| crystal | theory | ΔE<sub>v</sub> (YAlO<sub>3</sub> relative to Sr<sub>3</sub>BiN) [eV] | ΔE<sub>c</sub> (YAlO<sub>3</sub> relative to Sr<sub>3</sub>BiN) [eV] |
|---|---|---|---|
| orthorhombic YAlO<sub>3</sub>(100) on a cubic antiperovskite Sr<sub>3</sub>BiN(110) substrate | r2SCAN+rVV10 with HSE06 band edges | -5.14 | 1.49 |